First-principles data

compound & symmetry & case & theory & remark & site energy (1.2 Å from the fault's middle towards the anion face, in hexagonal stacking) [eV] & site energy (2.0 Å from the fault's middle towards the cation face, in cubic stacking) [eV] \\
\hline
GaAs & F4̄3m, No. 216 & Y substituting for Ga at the (111) coherent twin boundary, rotational twin, 0 charge state, energy at its bulk site set to zero & HSE06 on r²SCAN geometries (VASP) & not checked against measurements & -0.071 & -0.110 \\